Calculated properties

## atomic O adsorbed on amorphous SiO2 with 4.1 Si-CH3 per nm², coverage 0.69 per nm², reacted: CH3O (with CH3 from the surface, on Si)
rev-vdW-DF2//r2SCAN+rVV10 results
remark: not checked against measurements; one small patch, and a learned potential made the glass; other products may be lower
E_ads for reactive adsorption from the gas phase (negative if exothermic): -5.60 eV

## Sn(NMe2)4 adsorbed on Si(100)-(2×1), with one Cl on each dimer atom, coverage 0.85 per nm², reacted: split into SnC4H12N2Cl2 (with Cl2 from the surface, unbound) and 2 × C2H6N (on Si), 2 Sn-N bonds opened
rev-vdW-DF2//r2SCAN+rVV10 results
remark: not checked against measurements; other products may be lower
E_ads for reactive adsorption from the gas phase (negative if exothermic): -0.51 eV

## SiMeCl3 adsorbed on hydroxylated monoclinic HfO2(-111), with 2.3 terminal OH and 2.3 bridging OH per nm², coverage 0.76 per nm², reacted: split into SiCH3Cl2 (on Hf and O) and Cl (on Hf), 1 Si-Cl bond opened
r2SCAN+rVV10 results
remark: not checked against measurements; other products may be lower
E_ads for reactive adsorption from the gas phase (negative if exothermic): -2.51 eV